First-principles data

compound, symmetry, case, theory, remark, result
Mg3Y3CuGe2, P-62m, "(10-10) surface, 6.2 Å film", HSE06, doubtful, average DOS within approximately ±0.2 eV of the Fermi level 0.475 states/eV per atom
InGa3PAs3, R3m, "Pb substituting for In, 1 in 4", r2SCAN+rVV10, -, calculated gap between the highest occupied and lowest unoccupied levels 0.000 eV
CsMnF4, "P4/n, no. 85", "substitutional Zn impurity at the Mn site, 1 in 4", PBEsol+DMFT, -, maximum dynamically screened moment of a d shell in the paramagnetic state 3.914 Bohr magnetons; largest instantaneous d-shell magnetic moment 3.976 Bohr magnetons
Hf2Zr2CN (100), "Cmmm, no. 65", 11.3 Å film, PBEsol, -, electron work function 3.4 eV